Calculated properties

## methylated amorphous SiO2 (a model of SiOCH), with 2.8 Si-CH3 and 1.4 OH per nm², reaction [C2H3O2]* + Ru(cymene)(chd) → [C2H3O2]Ru(cymene)* + chd (Ru(cymene)(chd) = (1,3-cyclohexadiene)(p-cymene)ruthenium) at a full inhibitor layer of acetic acid (bound by AcOH + OH* → C2H3O2* + H2O; 0.7 per nm²), 1.45 nm² cell
r²SCAN+rVV10 results
remark: not checked against measurements; from a constrained structure, not a true saddle; one patch of a glass that a learned potential made; the constraint may raise the top; the slab may have a lower form; the true top may be higher
energy of the transition state with respect to the separated reactants: 2.51 eV
activation barrier relative to the adsorbed state: 3.27 eV

## hydroxylated tetragonal SrTiO3(001), SrO-ended, with 3.3 OH that bridge two Sr and 3.3 lattice OH per nm², surface O atom (bonded to H, Ti and 2 Sr; donating an H bond to O; 1.5 Å below the surface's top heavy atom; one of 4 alike)
PBEsol ΔSCF on r²SCAN+rVV10 geometries results
remark: its lab check passed, but had no case like this; the real surface's full reconstruction is left out; the surface is metastable, as it has a lower form
O 1s ionization potential (IP, relative to vacuum, aligned to one experimental line): 533.96 eV
O 1s binding energy shift relative to the substrate peak: 1.25 eV

## the reaction 2 Co(acac)3(g) + 9 Al(CH3)3(g) → Co2Al9(s) + 1/2 CH3CHCH2(g) + 27/2 C2H4(g) + 12 CO(g) + 33/2 CH4(g), acac: acetylacetonate
r²SCAN+rVV10//rev-vdW-DF2 results
remark: this method missed its lab check, putting depositions too far uphill
reaction energy from total electronic energies: 15.65 eV
ΔG$_{rxn}$ (200 °C, each gas at 1 bar): -5.55 eV
ΔG$_{rxn}$ (300 °C, each gas at 1 bar): -9.62 eV
ΔG$_{rxn}$ (400 °C, each gas at 1 bar): -13.60 eV

## surface reaction CH$_{2}$CHC(C)O_ads → CHCHC(C)O_ads + H_ads on single-crystal Mo(321)
r²SCAN+rVV10//rev-vdW-DF2 results
remark: not checked against measurements
energy change of the surface reaction, each species adsorbed on its own: -0.62 eV

## InGaZnO$_{4}$ quenched into the amorphous state at 270 K ps⁻¹, O atom (bonded to 1 In and 2 Ga; 3.34 Å from the defect) at an O vacancy holding one H (charge +1; as H on metal; the missing O was bonded to 2 In and 2 Ga; nearest metals Ga at 1.8 Å, In at 2.1 Å, Ga at 2.3 Å, In at 2.5 Å and In at 3.6 Å)
r2SCAN results
remark: such values missed their lab check; a learned potential made the glass
¹⁷O quadrupolar coupling constant C_Q: 5.67 MHz
asymmetry parameter of the nuclear quadrupole interaction: 0.19

## Ru(0001), with a quarter layer of O in hcp hollows (2×2), surface Ru atom (bonded to O and 9 Ru, and to Cl of the adsorbate; 1.1 Å below the adsorbate-free surface's top heavy atom; one of 2 alike) beside intact adsorbed MoCl5, coverage 0.99 per nm²
r²SCAN+rVV10 results
remark: at best metastable, as a reacted form is lower
d(Ru–O): 2.03 angstrom
smallest bonded Ru–Ru distance: 2.58 angstrom
largest bond length d(Ru–Ru): 2.85 angstrom
surface–adsorbate Ru–Cl bond length: 2.44 angstrom

## WO$_{2}$Cl$_{2}$···HCOOH precursor complex on the gas-phase protolysis pathway to WO$_{2}$(HCOO)Cl + HCl, singlet state
PW6B95-D3(BJ)//ωB97X-D3(BJ) results
remark: not checked against measurements
ΔH(298 K) relative to separated reactants: -59.3 kJ mol⁻¹

## amorphous InGaZnO_x (In/Ga/Zn molar ratio 3/2/1), 24 Ga atoms, pristine, quenched model 1
r2SCAN results
remark: not checked against measurements; a learned potential made the glass
one-sigma scatter of initial-state 1s BE shifts among Ga atoms: 0.17 eV
minimum initial-state Ga 1s binding energy shift relative to the mean: -0.23 eV
most positive initial-state Ga 1s chemical shift from the average binding energy of these gallium atoms: 0.51 eV

## HfO$_{2}$ (polar orthorhombic Pca2₁) doped with Sr on 3.12% of the cation sublattice and charge-balanced by vacancies on 1.56% of O sites, Hf$_{31}$SrO$_{63}$ SQS (one configuration), (111) film, in-plane strain -3% biaxial, single domain, long axis labelled 1, polarization axis labelled 3 with its sense taken from the fluorite parent
LDA results
remark: not checked against measurements
piezoelectric coefficient e$_{33}$: -2.52 C/m2
piezoelectric coefficient e$_{31}$: -1.02 C/m2
piezoelectric coefficient e$_{32}$: -1.90 C/m2
piezoelectric coefficient e$_{15}$: -0.06 C/m2
piezoelectric coefficient e$_{24}$: 0.70 C/m2

## bare C54-TiSi2(001), reaction Hf(OiPr)4 → C12H27HfO4* + H* (by C-H scission; Hf(OiPr)4 = tetraisopropoxohafnium), 1.57 nm² cell
r²SCAN+rVV10 results
remark: not checked against measurements; the slab has a lower form
ΔE, separated reactants → adsorbed products: -3.29 eV

## SiMe3(OH) adsorbed on bare α-Al2O3(0001), coverage 0.73 per nm², reacted: split into SiC2H7O (on Al and O) and CH3 (on Al), 1 Si-C bond opened
r²SCAN+rVV10 results
remark: not checked against measurements; other products may be lower
reactive adsorption energy E$_{ads}$ vs. gas-phase adsorbate (more negative = stronger binding): -2.04 eV

## dissociative electron attachment to gas-phase InF$_{2}$(NH$_{2}$) yielding F⁻ and InF(NH$_{2}$)
CCSD(T)//ωB97X-D3(BJ) results
remark: not checked against measurements
thermodynamic threshold energy at 0 K: 1.34 eV

## pyridine adsorbed on hydroxylated wurtzite ZnO(10-10), with 3.0 terminal OH, 3.0 bridging OH and 3.0 H2O per nm², adsorbed as the whole molecule, 0.75 per square nanometre
r²SCAN+rVV10 results
length of the shortest O-H···N H-bond, measured from the surface H atom to the acceptor: 1.94 angstrom

## Nb(110) whose terrace holds 0.8 Br atoms per nm², etch step *NbBr + *Br → NbBr2(g) (the Nb is an adatom, and takes Br from the terrace), A = 1.23 nm² per surface cell
RPBE//r²SCAN+rVV10 results
remark: not checked against measurements; its electronic state is in doubt
ΔE$_{rxn}$ before desorption of the products: 0.02 eV

## Cu [Fm$\bar{3}$m], pair of substitutional titanium (replacing copper) and interstitial oxygen atoms, 108-site supercell, pair separation 1.81 Å, 3 common host neighbors, O coordinated by 3 Cu
r2SCAN results
remark: not checked against measurements
binding energy E$_{b}$ (positive values indicate an attractive interaction): 1.056 eV

## Al [Fm$\bar{3}$m], isolated 1.83 nm thick (110) slab, 13-monolayer film, J ∥ [001], 300 K
RPBE on rescaled r²SCAN geometries results
remark: not checked against measurements
ballistic conductance divided by width (G$_{b}$/W): 29.9 G₀/nm
area-specific ballistic conductance G$_{bal}$/A: 1.24 ×10¹⁵ S/m²
specific ballistic conductance (G/A) divided by its bulk value: 0.812
ratio of electrical conductivity to that of the bulk for a common constant relaxation time: 0.744

## bare W(110) slab, MoCl5 adsorbed on a full inhibitor layer of 3-hexyne (bound by hexyne → C6H9* + ½ H2; 3.4 per nm²), 1.48 nm² slab cell, gas phase at 10 Pa
transition-state theory on r²SCAN+rVV10 results
remark: not checked against measurements; each molecule is taken to wait as the bound ion; the adsorbed precursor is ionized, so this holds only at about one per cell; with estimated vibrations
common logarithm of the fraction of sites occupied by the intact molecule at equilibrium at 400 °C, disregarding reactions: -2.2

## Cl/Ge(001)-(2×1), Cl-covered everywhere but the reaction site, reaction SiCl2(g) → SiCl2* (addition to dangling bonds; the Si atom bridges the two sites) at the two atoms of one dimer (bare Ge and bare Ge), lateral cell area of 2.56 nm²
rev-vdW-DF2//r²SCAN+rVV10 results
remark: not checked against measurements
ΔE$_{rxn}$ from the separated reactants to the product: -1.57 eV

## amorphous InGaZnO_x (In/Ga/Zn molar ratio 2/2/1), O atom (of a hydroxyl; neighbours In at 2.16 Å (which has 5 O), In at 2.24 Å (6 O), In at 2.30 Å (6 O); H at 1.020 Å; 1.02 Å from the defect) at interstitial H (charge +1; as a hydroxyl; nearest metals In at 2.3 Å, In at 2.6 Å, In at 2.7 Å, In at 2.7 Å and Ga at 3.0 Å)
LAK ΔSCF on r²SCAN geometries results
remark: a learned potential made the glass; includes a lasting rearrangement of the glass; without the cell's charged background, about 0.2 eV higher per unit of positive charge
ΔBE(O 1s) relative to the O mean in the defect-free film: 1.38 eV

## silicon (111) with a full monolayer of CH$_{3}$, one on each top-layer atom, etch step (*Si)3Si(CH3) + H2O(g) + H2O(g) → (*Si)2Si(CH3)(OH) + *SiH + H2O(g) (H2O breaking the Si-Si back bond, with a second H2O as the proton's relay), 1.15 nm² slab model
HSE06-D3(BJ)//r²SCAN+rVV10 with a ωB97M-V cluster correction results
remark: not checked against measurements
pre-reaction coadsorption energy of the two molecules (negative values indicate binding): -0.44 eV
net energy change from isolated reactants to isolated products: 0.78 eV
final-state energy relative to the separated reactants (products still adsorbed): 0.49 eV
desorption energy of the gas-phase product: 0.29 eV

## clean TiN(100) surface, reaction [C2H3O2]* + Ru(EtCp)2 → EtCp* + [C2H3O2]Ru(EtCp)* (Ru(EtCp)2 = bis(ethylcyclopentadienyl)ruthenium) at a full inhibitor layer of acetic acid (bound by AcOH → C2H3O2* + ½ H2; 5.6 per nm²), 1.78 nm² slab cell, gas phase at 10 Pa
transition-state theory on r²SCAN+rVV10 results
remark: not checked against measurements; from a constrained structure, not a true saddle; the final products' energy is unknown; with estimated vibrations
log10(r$_{net}$ / s⁻¹) per site at 150 °C, competing reactions neglected: -52.4
log10(r$_{net}$ / s⁻¹) per site at 250 °C, competing reactions neglected: -42.6
log10(r$_{net}$ / s⁻¹) per site at 350 °C, competing reactions neglected: -35.8

## Si$_{0.5}$Ge$_{0.5}$(100)-(2×1) with the dangling bond of each dimer atom saturated by one H, SiH4 adsorbed, slab cell with a surface area of 1.22 nm²
ωB97M-V//r²SCAN+rVV10 results
remark: not checked against measurements; one random arrangement of the alloy
adsorption energy of the intact molecule, negative when bound: -0.28 eV

## Al$_{2}$O$_{3}$-on-silicon system with (001) substrate orientation, Al atom (bonded to 4 O at 1.80 to 1.89 Å; 5.8 Å into the amorphous Al2O3 from the interface) in a stack
HSE06 ΔSCF results
remark: atoms' shifts narrowly missed their lab check; one small model of the interface; the frozen core made Al's shifts 12% off in test molecules
Al 2p chemical shift from the average binding energy in the bulk-like region of the amorphous Al$_{2}$O$_{3}$: 0.72 eV

## a-HfO$_{2}$ (6.7 OH/nm²), surface Hf atom (bonded to 6 O, and to F of the adsorbate; 3.1 Å below the adsorbate-free surface's top heavy atom) beside reacted XeF2 (split into Xe (with no bond to the surface) and 2 × F (on Hf)), adsorbate coverage of 0.84 per nm²
r²SCAN ΔSCF on r²SCAN+rVV10 geometries results
remark: its lab check passed, but had no case like this; one small patch, and a learned potential made the glass; other products may be lower; less sure for a transition metal in a compound
Hf 4f7/2 binding energy shift relative to the substrate peak: 0.19 eV
Hf 4f7/2 initial-state shift vs. the substrate line: -0.04 eV
relaxation contribution to the Hf 4f7/2 chemical shift with respect to the substrate peak: 0.23 eV